AcSb5O12 (No. 166) / r²SCAN + spin-orbit coupling / valence spin splitting 0.00 meV / valence spin splitting coefficient α 0.00 eV Å / conduction spin splitting 0.00 meV / conduction spin splitting coefficient α 0.00 eV Å
Au6LaCa2 (No. 191) / r²SCAN / quadrupole coupling size (La) 14.3 MHz / highest NQR line (La) 3.07 MHz